First-principles data

## H at the Σ11 (113)[1-10] symmetric tilt grain boundary in fcc Ir, interstitial, 1.17 solute atoms per nm²
PBEsol + Landauer transport results
remark: the same calculation in r2SCAN missed its lab check on pure metals' clean boundaries; may not be converged
solute-induced increase in specific grain boundary resistance: 0.004 fΩ m²
RA product: 0.283 fΩ m²
mean reflection coefficient for electrons: 36.7 %
G/A (Landauer): 1.299 ×10¹⁵ S/m²

## carbon as an impurity at the asymmetrical 22° (10 -9 -1 7)//(5 -11 6 7) boundary in h.c.p. ruthenium, minimum-energy arrangement found, solute density 3.37 atoms nm⁻²
LAK + Landauer transport results
remark: the same calculation in r2SCAN missed its lab check on pure metals' clean boundaries
solute-induced increase in specific grain boundary resistance: -0.013 fΩ m²
RA product: 0.651 fΩ m²
mean reflection coefficient for electrons arriving from the (10 -9 -1 7) grain: 50.3 %
mean reflection coefficient for electrons arriving from the (5 -11 6 7) grain: 51.5 %
G/A (Landauer): 0.7817 ×10¹⁵ S/m²

## Ag at the (210)[001] Σ5 STGB of bcc Mo, sitting substitutionally on Mo positions, solute excess counted as 1.13 solute atoms per nm²
LAK + Landauer transport results
remark: the same calculation in r2SCAN missed its lab check on pure metals' clean boundaries; may not be converged
solute-induced increase in specific grain boundary resistance: 0.071 fΩ m²
RA product: 1.06 fΩ m²
mean reflection coefficient for electrons: 55.3 %
G/A (Landauer): 0.5209 ×10¹⁵ S/m²

## Ag-doped Σ3 (112)[1-10] symmetric tilt grain boundary of fcc Cu, sitting substitutionally on Cu positions, solute excess counted as 1.6 solute atoms per nm²
LAK + Landauer transport results
remark: the same calculation in r2SCAN missed its lab check on pure metals' clean boundaries; may not be converged
solute-induced increase in specific grain boundary resistance: 0.022 fΩ m²
RA product: 0.132 fΩ m²
mean reflection coefficient for electrons: 12.9 %
G/A (Landauer): 0.9798 ×10¹⁵ S/m²

## Cl substituting for Sc at the Σ11 (113)[1-10] symmetric tilt grain boundary in L12 Al3Sc, solute coverage 1.81 atoms/nm²
r²SCAN + Landauer transport results
remark: this method missed its lab check on pure metals' clean boundaries; may not be converged
solute-induced increase in specific grain boundary resistance: 0.1 fΩ m²
RA product: 1.84 fΩ m²
mean reflection coefficient for electrons: 51.3 %
G/A (Landauer): 0.2789 ×10¹⁵ S/m²

## S in place of Ti at the (011) twin boundary in C54-phase TiSi2, 0.88 solute atoms per nm², with a the shortest axis and c the longest
LAK + Landauer transport results
remark: the same calculation in r2SCAN missed its lab check on pure metals' clean boundaries; may not be converged
solute-induced increase in specific grain boundary resistance: 0.331 fΩ m²
RA product: 1.14 fΩ m²
mean reflection coefficient for electrons: 41.3 %
G/A (Landauer): 0.3611 ×10¹⁵ S/m²

## asymmetric coincidence boundary in fcc Rh (Σ27, 35.4°, (1 -4 1)∥(-11 -4 5)) with an C interstitial, rank 67 among 129 sites, lowest MLIP energy first, solute density 1.09 nm⁻²
PBEsol + Landauer transport results
remark: the same calculation in r2SCAN missed its lab check on pure metals' clean boundaries
solute-induced increase in specific grain boundary resistance: 0.009 fΩ m²
RA product: 0.465 fΩ m²
mean reflection coefficient for electrons arriving from the (1 -4 1) grain: 52.3 %
mean reflection coefficient for electrons arriving from the (-11 -4 5) grain: 51.9 %
G/A (Landauer): 1.120 ×10¹⁵ S/m²

## Ni_Al substitution at the Σ3 (112)[1-10] STGB in CsCl-type NiAl, solute coverage 1.24 atoms/nm²
r²SCAN + Landauer transport results
remark: this method missed its lab check on pure metals' clean boundaries; may not be converged
solute-induced increase in specific grain boundary resistance: 0.062 fΩ m²
RA product: 0.353 fΩ m²
mean reflection coefficient for electrons: 27.0 %
G/A (Landauer): 0.7646 ×10¹⁵ S/m²